Computed values

Q: What does DFT (LDA) give for Cu3Au-type MnPt3(1 1 1) surface (4.4 Å slab)?
A: The net magnetization is 1.09 Bohr magnetons per atom.

Task: estimate the rev-vdW-DF2 result for a nanosheet of ordered W0.5Mo0.5O3 (Amm2) (number of layers: 1) (remark: doubtful: the gap is so narrow that the bands may be crossed or inverted).
Answer: calculated E_g 0.05 eV

Task: estimate the DFT-PBEsol result for KYSO (P2/m).
Answer: ρ_calc 3.392 g cm⁻³, mean nearest-neighbour (NN) spacing 2.544 angstrom, lattice parameter along the a axis 6.420 angstrom, unit-cell edge length b 3.705 angstrom, c-axis length 7.568 angstrom and conventional unit-cell parameter β 106.8 °

Q: What does DFT-PBE give for yttrium niobate (P2/c)?
A: The Nb–neighbour distance averaged over the 4 closest atoms is 1.922 angstrom.

Task: estimate the WC result for delta′-niobium mononitride.
Answer: density of electronic states g(E) within roughly 0.4 eV on either side of the Fermi level 0.210 states/eV per atom

Task: estimate the PET-OMat-S (machine-learned potential) result for BaZrPI (R3m).
Answer: Voigt–Reuss–Hill shear modulus 20.70 GPa, Hill-averaged Young's modulus 53.18 GPa, second-order elastic constant C11 75.44 GPa, second-order elastic constant C12 21.30 GPa, second-order elastic constant C13 28.82 GPa and second-order elastic constant C33 61.56 GPa

Q: What does r2SCAN+rVV10 give for a Te-for-S substitution in vanadium sulfide V5S4 (I4/m) (sublattice concentration 1/12) (remark: doubtful: it includes the strain energy of another functional's geometry)?
A: The substitutional energy is 2.37 eV.

Q: What does DFT-PBEsol give for GST-225 (Cm) (remark: doubtful: the k-mesh, or the interpolation on it, may be too coarse)?
A: The volume per atom is 30.3 Å^3/atom.